Calculated properties

Ba3MgSn3 (space group C2/m), face: (2 0 -1) by r2SCAN+rVV10 => E$_{surf}$ of the energetically most favourable (20$\bar{1}$) termination 0.42 J/m^2, work function Φ of the (20$\bar{1}$) surface (lowest-energy termination) 2.39 eV